{"formula": "gallium arsenide (GaAs)", "case": "Os substitutional on Ga (Os(Ga)), charge 0, spin 1/2, about C3v symmetry, nucleus: Os with 4 As at 2.38 to 2.40 Å, part of the defect and with the most spin", "xc": "r2SCAN on HSE06 geometries", "remark": "transition-metal guests' couplings missed their lab check; sensitive to the k-mesh; the orbital term is left out, and may be large; the isotropic part lacks core polarization; in a test radical the isotropic part was over 25% off the all-electron value", "dipolar hyperfine coupling constant T of ¹⁸⁹Os (A∥ = A_iso + 2T) [MHz]": 72.6}